Simulation summary

r2SCAN with hybrid band edges gives GaN covered by a-La0.8Si0.2O1.37N0.15 (remark: a learned potential made the glass) a hole injection barrier of -0.438 eV.

r²SCAN gives CoY4Se3 in P2/c (remark: the crystal is unstable) an energy liberated by reaction with solid Al of 1.57 eV per Al atom.